First-principles data

## breathing pyrochlore LiInCr4S8
r2SCAN results
Curie temperature: 82 K
mean field temperature: 188 K
Curie Weiss temperature: 188 K
magnon bandwidth: 53 meV
spin wave stiffness: 20 meV Å²
exchange stiffness: 0.36 pJ/m

## Gd2NBr3 (space group P-1)
r2SCAN+rVV10 results
Curie temperature: 1.3 K
mean field temperature: 7.0 K
Curie Weiss temperature: -15 K